Calculated properties

trigonal AlLaGe₂ (No. 164) / DFT-HSE06 / softest optical mode frequency at q = 0 (negative if unstable) 69.98 cm-1
trigonal PdIrBaO₆ (No. 149), -0.8% biaxial strain in the (0001) plane / DFT-r2SCAN / softest optical mode frequency at q = 0 (negative if unstable) 87.40 cm-1